[LAK] Sr2SnSbP (space group Cm, No. 8) (remark: doubtful: it includes the strain energy of another functional's geometry): energy of mixing from Sr2SnSb2 and Sr2SnP2 in the Cmc21 structure = 32.48 meV/atom